Q: What does transition-state theory with Eckart tunneling on ωB97M-V//ωB97X-D3(BJ) give for the protonolysis reaction RhCl(CO)2(g) + CH3CH2OH(g) → Rh(CH3CH2O)(CO)2(g) + HCl(g) (remark: this method missed its lab check on rates)?
A: The log10 of the reaction probability per collision (100 °C, high-pressure limit) is -10.7, the log10 of the reaction probability per collision (200 °C, high-pressure limit) is -9.7, the log10 of the reaction probability per collision (300 °C, high-pressure limit) is -9.1 and the log10 of the reaction probability per collision (400 °C, high-pressure limit) is -8.6.

Q: What does transition-state theory with Eckart tunneling on ωB97M-V//ωB97X-D3(BJ) give for the gas-phase ligand exchange SiH3N(CH3)2 + SiCl(CH3)3 → SiH2ClN(CH3)2 + SiH(CH3)3 (remark: not checked against measurements)?
A: The log10 of the reaction probability per collision (100 °C, high-pressure limit) is -28.5, the log10 of the reaction probability per collision (200 °C, high-pressure limit) is -23.8, the log10 of the reaction probability per collision (300 °C, high-pressure limit) is -20.7 and the log10 of the reaction probability per collision (400 °C, high-pressure limit) is -18.5.

Task: estimate the transition-state theory with Eckart tunneling on ωB97M-V//ωB97X-D3(BJ) result for the gas-phase protolysis NbF3I2 + HI → NbF2I3 + HF (remark: this method missed its lab check on rates).
Answer: log10 of the reaction probability per collision (100 °C, high-pressure limit) -10.7, log10 of the reaction probability per collision (200 °C, high-pressure limit) -9.4, log10 of the reaction probability per collision (300 °C, high-pressure limit) -8.5 and log10 of the reaction probability per collision (400 °C, high-pressure limit) -7.9

Task: estimate the transition-state theory with Eckart tunneling on ωB97M-V//ωB97X-D3(BJ) result for the protonolysis reaction MoCl3I2(g) + HI(g) → MoCl2I3(g) + HCl(g) (remark: this method missed its lab check on rates).
Answer: log10 of the reaction probability per collision (100 °C, high-pressure limit) -9.8, log10 of the reaction probability per collision (200 °C, high-pressure limit) -8.6, log10 of the reaction probability per collision (300 °C, high-pressure limit) -7.9 and log10 of the reaction probability per collision (400 °C, high-pressure limit) -7.4